## LuScHfO5 (space group Cmc21, no. 36), N_O (site 2 of 5), sublattice concentration 1/20
DFT (PBEsol) results
total spin magnetic moment of the cell: 1 Bohr magnetons
largest local spin magnetic moment μ_spin: 0.527 Bohr magnetons

## MnN2Cl2 (space group C2/m, no. 12), Cl_N (q = 0), 35-atom host supercell
DFT-LDA results
remark: not the ground state
total spin magnetic moment of the cell: 37 Bohr magnetons
largest local spin magnetic moment μ_spin: 4.521 Bohr magnetons

## nevskite (BiSe), Ta_Bi (site 1 of 3), sublattice concentration 1/18
rev-vdW-DF2 results
remark: doubtful: the moment doesn't fit the electron count, so bands are partly filled on this k-mesh
total spin magnetic moment of the cell: 1.752 Bohr magnetons
largest local spin magnetic moment μ_spin: 0.797 Bohr magnetons

## HfCl2Br2 (space group P2/c, no. 13), vanadium-on-Hf substitution, sublattice concentration 1/6
rVV10 results
total spin magnetic moment of the cell: 1 Bohr magnetons
largest local spin magnetic moment μ_spin: 0.986 Bohr magnetons

## BaNiO3 (space group P63mc), V substituting for Ni, 1 in 6
mTASK results
total spin magnetic moment of the cell: 1 Bohr magnetons
largest local spin magnetic moment μ_spin: 0.854 Bohr magnetons

## Mg5Zn3O8 (space group P2/m), neutral Mg vacancy (site 2 of 3), 32-atom cell
WC results
remark: doubtful: the moment doesn't fit the electron count, so bands are partly filled on this k-mesh
total spin magnetic moment of the cell: 1.893 Bohr magnetons
largest local spin magnetic moment μ_spin: 0.209 Bohr magnetons

## chalcopyrite AgGaSe2, P_Se, sublattice concentration 1/16
DFT-LDA results
remark: doubtful: the moment doesn't fit the electron count, so bands are partly filled on this k-mesh
total spin magnetic moment of the cell: 0.812 Bohr magnetons
largest local spin magnetic moment μ_spin: 0.300 Bohr magnetons

## Cs2NaTlF6 (space group Fm-3m), O substituting for F, 16.7% O
r2SCAN meta-GGA results
total spin magnetic moment of the cell: 1 Bohr magnetons
largest local spin magnetic moment μ_spin: 0.938 Bohr magnetons

## CsBeCl3 (space group C2/m, no. 12), Se_Cl (3-fold site), sublattice concentration 1/18
DFT (PBEsol) results
total spin magnetic moment of the cell: 1.003 Bohr magnetons
largest local spin magnetic moment μ_spin: 0.499 Bohr magnetons

## LiScPb2O6 (space group R3, no. 146), In_Pb (site 1 of 2), 25% In substitution
HSE06 hybrid DFT results
total spin magnetic moment of the cell: 1 Bohr magnetons
largest local spin magnetic moment μ_spin: 0.286 Bohr magnetons

## InAl3P2As2 (space group Amm2, no. 38), Va_As (q = 0) (next to 4 Al), 32-atom host supercell
DFT (PBEsol) results
total spin magnetic moment of the cell: 1 Bohr magnetons
largest local spin magnetic moment μ_spin: 0.069 Bohr magnetons

## NaAl11N12 (space group P1, no. 1), pair in the close arrangement
r2SCAN meta-GGA results
total spin magnetic moment of the cell: 4 Bohr magnetons
largest local spin magnetic moment μ_spin: 0.672 Bohr magnetons

## η-Fe5Si3, In_Fe (15-fold site), sublattice concentration 1/20
HSE06 hybrid DFT results
remark: doubtful
total spin magnetic moment of the cell: 40.74 Bohr magnetons

## RbAgZnSe2 (space group C2/m, no. 12), Pb_Ag, sublattice concentration 1/6
PBEsol+SOC results
total spin magnetic moment of the cell: 0.940 Bohr magnetons
largest local spin magnetic moment μ_spin: 0.219 Bohr magnetons
maximum absolute m_orb over all atomic sites: 0.086 Bohr magnetons

## Ga4NP2As (space group P-4m2), neutral Ga-on-As antisite, 32-atom cell
WC results
remark: doubtful: the moment doesn't fit the electron count, so bands are partly filled on this k-mesh
total spin magnetic moment of the cell: 0.609 Bohr magnetons
largest local spin magnetic moment μ_spin: 0.056 Bohr magnetons

## InGaS3 (space group P61, no. 169), Nb_In, sublattice concentration 1/6
MS-PBEl results
total spin magnetic moment of the cell: 2 Bohr magnetons
largest local spin magnetic moment μ_spin: 1.320 Bohr magnetons